m-ZrO2, Cl_O–Vac_O center, charge +2, spin 1/2, on the O site with 3 Zr at a mean 2.09 Å and the O site with 3 Zr at a mean 2.09 Å, about C1 symmetry, nucleus: O with 4 Zr at 2.09 to 2.27 Å, 2.09 Å from the atom with the most spin by r2SCAN on HSE06 geometries → quadrupole coupling eQVzz/h of ¹⁷O -0.76 MHz, net spin on the atom (in its Voronoi cell) 0.011 electrons
α-Al2O3, N_O–Cu_i center, charge +2, spin 1, about C1 symmetry, nucleus: O with 4 Al at 1.86 to 1.99 Å, 4.59 Å from the atom with the most spin by r2SCAN on HSE06 geometries → quadrupole coupling eQVzz/h of ¹⁷O 2.28 MHz, net spin on the atom (in its Voronoi cell) 0.024 electrons
monoclinic HfO2 (P21/c), Ir on Hf's site, charge -2, spin 1/2, about C1 symmetry, nucleus: O with 3 Hf at 2.04 to 2.13 Å, 3.03 Å from the atom with the most spin by HSE06 (remark: this charge is never the stable one; the sign means little, as η is near 1) → quadrupole coupling eQVzz/h of ¹⁷O 0.72 MHz, field-gradient asymmetry η 0.94
ordered Hf0.5Zr0.5O2 (Pc), Y_Zr center, polar orthorhombic phase, Hf and Zr in alternate (001) planes, charge +1, spin 1, about C1 symmetry, nucleus: O with 2 Zr at 2.07 to 2.15 Å and 1 Hf at 2.16 Å, 2.58 Å from the atom with the most spin by PBEsol on HSE06 geometries (remark: a lower, rearranged state exists; the sign means little, as η is near 1) → quadrupole coupling eQVzz/h of ¹⁷O 1.14 MHz